Crystal  Symmetry  Case  experiment  Method  Bulk modulus B0 [GPa]
CuAgCl2  P-4m2  -  -  PBEsol  47
zinc-blende InSb  F-43m  -  bulk modulus 46.9 GPa (298 K, from single-crystal elastic constants)  r2SCAN  43
Si8 Ti3 V1  Cm  -  -  PET-OMat-S (machine-learned potential)  136
C1 Ge3  C2/m  -  -  GFN1-xTB (tight binding)  87
CuAu-I ordered In0.5Ga0.5As  -  -  -  PBE+D3  57
Al1 S3 Y1  R32  -  -  MACE-MPA-0+D3(BJ) (machine-learned potential)  89
As2 In1 Li3 Mo2 O14  P-1  -  -  MACE-MPA-0 (machine-learned potential)  67
Ruddlesden-Popper Sr2ZrO4  I4/mmm  at 4 GPa  -  rigid-ion Morse (force field)  142
Ga1 In1 Se3  R32  -  -  PBEsol  68
Au1 Pd1  Pm-3m  -  -  WC  183
In2 Ni1  Fm-3m  -  -  PBEsol  93
ordered Mn3Si0.5Ge0.5C  P4/mmm  -  -  MACE-MPA-0 (machine-learned potential)  110